{"compound": "MnTi3Sn2(PO4)6", "space_group": "R3", "method": "r2SCAN+U", "Pugh's ratio B/G": 1.22, "speed of sound (longitudinal) [km s⁻¹]": 5.46, "vt [km s⁻¹]": 3.41, "average acoustic velocity [km s⁻¹]": 3.76, "Debye temperature TD [K]": 474, "theoretical minimum κL [W/(m K)]": 1.2}
{"compound": "V6MnRu", "space_group": "Amm2", "method": "r2SCAN", "remark": "metallic, and in good metals electrons carry most of the heat", "Pugh's ratio B/G": 2.33, "speed of sound (longitudinal) [km s⁻¹]": 5.77, "vt [km s⁻¹]": 3.01, "average acoustic velocity [km s⁻¹]": 3.37, "Debye temperature TD [K]": 428, "theoretical minimum κL [W/(m K)]": 1.2}
{"compound": "YRhIr2Ga4", "space_group": "R-3m", "method": "r2SCAN", "remark": "metallic, and in good metals electrons carry most of the heat", "Pugh's ratio B/G": 2.24, "speed of sound (longitudinal) [km s⁻¹]": 4.55, "vt [km s⁻¹]": 2.41, "average acoustic velocity [km s⁻¹]": 2.69, "Debye temperature TD [K]": 316, "theoretical minimum κL [W/(m K)]": 0.81}
{"compound": "HfZrCuSi4", "space_group": "Cmcm", "method": "r2SCAN", "remark": "metallic, and in good metals electrons carry most of the heat", "Pugh's ratio B/G": 1.37, "speed of sound (longitudinal) [km s⁻¹]": 6.35, "vt [km s⁻¹]": 3.86, "average acoustic velocity [km s⁻¹]": 4.27, "Debye temperature TD [K]": 507, "theoretical minimum κL [W/(m K)]": 1.2}
{"compound": "Tutton salt K2Zn(SeO4)2·6H2O", "method": "r2SCAN", "Pugh's ratio B/G": 2.41, "speed of sound (longitudinal) [km s⁻¹]": 4.00, "vt [km s⁻¹]": 2.07, "average acoustic velocity [km s⁻¹]": 2.32, "Debye temperature TD [K]": 309, "theoretical minimum κL [W/(m K)]": 0.91}
{"compound": "Ca5Ga6O14", "space_group": "Cmc21", "method": "r2SCAN", "Pugh's ratio B/G": 2.57, "speed of sound (longitudinal) [km s⁻¹]": 6.24, "vt [km s⁻¹]": 3.16, "average acoustic velocity [km s⁻¹]": 3.54, "Debye temperature TD [K]": 442, "theoretical minimum κL [W/(m K)]": 1.2}
{"compound": "YNiGa3Ge", "space_group": "I4mm", "method": "r2SCAN", "remark": "metallic, and in good metals electrons carry most of the heat", "Pugh's ratio B/G": 2.09, "speed of sound (longitudinal) [km s⁻¹]": 4.71, "vt [km s⁻¹]": 2.55, "average acoustic velocity [km s⁻¹]": 2.84, "Debye temperature TD [K]": 327, "theoretical minimum κL [W/(m K)]": 0.81}
{"compound": "Sc2FeRuRh4B2", "space_group": "P4/mbm", "method": "r2SCAN", "remark": "metallic, and in good metals electrons carry most of the heat", "Pugh's ratio B/G": 1.92, "speed of sound (longitudinal) [km s⁻¹]": 6.52, "vt [km s⁻¹]": 3.62, "average acoustic velocity [km s⁻¹]": 4.03, "Debye temperature TD [K]": 509, "theoretical minimum κL [W/(m K)]": 1.4}
{"compound": "C6H6NNaO3S", "space_group": "P2_1/c", "method": "r2SCAN+rVV10", "Pugh's ratio B/G": 2.02, "speed of sound (longitudinal) [km s⁻¹]": 3.83, "vt [km s⁻¹]": 2.09, "average acoustic velocity [km s⁻¹]": 2.33, "Debye temperature TD [K]": 317, "theoretical minimum κL [W/(m K)]": 0.93}
{"compound": "Ag8Zn2In", "space_group": "C2/m", "method": "r2SCAN", "remark": "metallic, and in good metals electrons carry most of the heat", "Pugh's ratio B/G": 3.80, "speed of sound (longitudinal) [km s⁻¹]": 3.70, "vt [km s⁻¹]": 1.63, "average acoustic velocity [km s⁻¹]": 1.84, "Debye temperature TD [K]": 213, "theoretical minimum κL [W/(m K)]": 0.58}
{"compound": "Ba3SrPt8", "space_group": "R3m", "method": "r2SCAN", "remark": "metallic, and in good metals electrons carry most of the heat", "Pugh's ratio B/G": 2.63, "speed of sound (longitudinal) [km s⁻¹]": 3.63, "vt [km s⁻¹]": 1.82, "average acoustic velocity [km s⁻¹]": 2.05, "Debye temperature TD [K]": 221, "theoretical minimum κL [W/(m K)]": 0.53}
{"compound": "NbP4O12", "space_group": "C2/c", "method": "r2SCAN", "Pugh's ratio B/G": 1.02, "speed of sound (longitudinal) [km s⁻¹]": 4.90, "vt [km s⁻¹]": 3.19, "average acoustic velocity [km s⁻¹]": 3.50, "Debye temperature TD [K]": 441, "theoretical minimum κL [W/(m K)]": 1.1}
{"compound": "EuPtGe", "space_group": "P2_13", "method": "r2SCAN", "remark": "metallic, and in good metals electrons carry most of the heat", "Pugh's ratio B/G": 4.20, "speed of sound (longitudinal) [km s⁻¹]": 3.32, "vt [km s⁻¹]": 1.41, "average acoustic velocity [km s⁻¹]": 1.60, "Debye temperature TD [K]": 167, "theoretical minimum κL [W/(m K)]": 0.42}
{"compound": "ZrTiMoRh", "space_group": "P4mm", "method": "r2SCAN", "remark": "metallic, and in good metals electrons carry most of the heat", "Pugh's ratio B/G": 3.92, "speed of sound (longitudinal) [km s⁻¹]": 5.32, "vt [km s⁻¹]": 2.32, "average acoustic velocity [km s⁻¹]": 2.62, "Debye temperature TD [K]": 306, "theoretical minimum κL [W/(m K)]": 0.85}
{"compound": "HgCd4O5", "space_group": "I4/m", "method": "r2SCAN", "remark": "metallic, and in good metals electrons carry most of the heat", "Pugh's ratio B/G": 3.35, "speed of sound (longitudinal) [km s⁻¹]": 4.72, "vt [km s⁻¹]": 2.18, "average acoustic velocity [km s⁻¹]": 2.46, "Debye temperature TD [K]": 309, "theoretical minimum κL [W/(m K)]": 0.90}
{"compound": "LaPtAuAl2", "space_group": "P4/nmm", "method": "r2SCAN", "remark": "metallic, and in good metals electrons carry most of the heat", "Pugh's ratio B/G": 3.59, "speed of sound (longitudinal) [km s⁻¹]": 4.04, "vt [km s⁻¹]": 1.82, "average acoustic velocity [km s⁻¹]": 2.05, "Debye temperature TD [K]": 224, "theoretical minimum κL [W/(m K)]": 0.58}